Crystal  Space group  Case  Method  Remark  Result  measured
GaB5N4P2  Cm  -  rev-vdW-DF2  -  V/N 12.7 Å3/atom  -
MnO4TiZn  Imma  uniaxial strain ε = +1.5% along [001]  SevenNet-0 (machine-learned potential)  -  strain energy Es 0.901 meV/atom; uniaxial normal stress (compression negative) 1.690 GPa  -
Co3Ni4Si4  P3m1  on the lattice of Co3Ni4Ge4  r2SCAN meta-GGA  -  density of states within about 0.4 eV of the Fermi energy 0.818 states/eV per atom  -
O4TiV  Pmn2_1  -  vdW-DF  -  heat of formation -2.93 eV/atom  -
InGa5N6  Cm  +2% uniaxial strain along [100]  MACE-MPA-0 (machine-learned potential)  -  V/N 12.4 Å3/atom  -
Co2GeSiTi2  P-6  -  DFT (PBEsol)  -  density of states within about 0.4 eV of the Fermi energy 0.762 states/eV per atom  -
Zr4SSe6Te  P3m1  -  r2SCAN meta-GGA  -  density of states within about 0.4 eV of the Fermi energy 0.119 states/eV per atom  -
ZrSe2 (zirconium(IV) selenide)  P-3m1  under an applied pressure of 3 GPa  PBE+D3(BJ)  -  length of lattice vector a 3.666 angstrom; lattice constant c 5.816 angstrom; crystal density 6.113 g/cc; average nearest-neighbor distance ⟨dNN⟩ 2.660 angstrom  ZrSe2 (CdI2 type, P-3m1) at ambient pressure: a = 3.79, c = 6.18 Å; ZrSe2 (P-3m1) at ambient pressure: density = 5.47 g/cm³
SnAsF  F-43m  -  DFT (PBE)  -  length of lattice vector a 6.230 angstrom; crystal density 5.842 g/cc; average nearest-neighbor distance ⟨dNN⟩ 2.697 angstrom; shortest bond length from As to its first coordination sphere 2.697 angstrom; distance from As to its farthest first-shell neighbor 2.697 angstrom  -
Cu4MgSn  F-43m  under an applied pressure of 4 GPa  DFT (PBE)  -  V/N 14.3 Å3/atom  -
Ti4CN3  Pm-3m  -  BLYP  -  density of states within about 0.2 eV of the Fermi energy 0.416 states/eV per atom  -
TaTe4V  P2/m  -  PET-OMat-S (machine-learned potential)  doubtful: it relaxed to a cell whose proportions differ from the given one's by over 8%  bulk modulus 15 GPa  -
ClCuPSc  R3m  -  PET-OMat-S (machine-learned potential)  doubtful: it includes the strain energy of another functional's geometry  heat of formation -0.80 eV/atom  -
STe3Ti2  -  two-dimensional crystal, with the lattice vectors of Mo2Te3S  DFT (PBEsol)  -  density of states within about 0.2 eV of the Fermi energy 0.851 states/eV per atom  -
CCrTi  R3m  -  DFT (PBEsol)  -  heat of formation -0.40 eV/atom  -
La2GeCl2  R-3m  -  r2SCAN+D3(BJ)  -  bulk modulus 27 GPa  -